First-principles data

DFT-r2SCAN predicts that BaPtZn [P-6m2] has an energy of formation of -0.7 eV per atom.
DFT-PBEsol predicts that the (010) surface of GdO2 [C2/m] (7.8 Å film) has a net moment of 2.3 μB per atom.